First-principles data

We ran r2SCAN on V10Ge3Si3 (Fmm2) and found that its Si 3p electron count per atom (filled states) is 3.1 and its silicon 3p band centre (filled states only, Fermi level at zero) is -3.58 eV.
When AgInS2 (Pna21) is calculated with r2SCAN, the single-crystal elastic constant C44 is 13.9 GPa, the single-crystal elastic constant C55 is 12.2 GPa and the single-crystal elastic constant C66 is 14.1 GPa.